DFT results

Within DFT (PBE), TiNb3Co8 (P-4m2) is found to have a density of states within about 0.4 eV of the Fermi energy of 1.470 states/eV per atom. Within GFN1-xTB (tight binding), Ga3PAs2 (P3m1) is found to have a lowest optical-branch frequency at the BZ center (negative for an imaginary mode) of 46.77 cm^-1. Within PET-MAD-S 1.6 (machine-learned potential), MgRu6As2P2 (Amm2) (+2% biaxial strain in the (001) plane) is found to have a V/N of 14.6 Å^3/atom. SrCuSb (P6_3/mmc) (-2% [0001] uniaxial strain) was studied in DFT (r2SCAN), where its strain energy per atom equals 2.227 meV atom⁻¹ and its uniaxial tensile stress (negative in compression) equals -1.311 GPa. Within DFT (LDA), Bi2FeAlO6 (Pmm2) (remark: not the ground state; doubtful) is found to have a directional harmonic mean hole mass ⟨1/mh*⟩⁻¹ of 5.785 m_e. Within HSE06@PBE, ordered AlAs0.75Sb0.25 (Cm) (+1% (010) biaxial strain) is found to have a calculated E_gap of 1.49 eV. Within DFT (LDA), PbAl7 (R-3m) is found to have a DOS(EF) of 0.380 states/eV per atom. Within DFT (LDA), ZrNbN2 (I4_1/amd) (+1% (001) biaxial strain) is found to have a V/N of 11.1 Å^3/atom. Within DFT (PBE), ordered Ge0.5Si0.5O2 (Cmmm) is found to have a calculated E_gap of 2.70 eV. Within PBE+D3, rutile tin dioxide ((001) plane strained biaxially by +3%, remaining dimensions unchanged) is found to have a strain energy per atom of 21.12 meV atom⁻¹ and a mean in-plane stress σ∥ (positive = tensile) of 8.068 GPa. AlSbSeTe2 (R3m) was studied in rev-vdW-DF2, where its crystallographic density Dx equals 5.751 g/cm^3, its mean nearest-neighbor separation equals 2.834 Å, its cell parameter a equals 4.048 Å, its lattice constant c equals 29.48 Å and its mean bond length between the Al site and its 6 nearest neighbours equals 2.764 Å. ordered In0.75Ga0.25N (P6_3mc) (-1% (10-10) biaxial strain) was studied in DFT (LDA) (remark: doubtful: the gap is so narrow that the bands may be inverted), where its directional harmonic mean hole mass ⟨1/mh*⟩⁻¹ equals 0.107 m_e.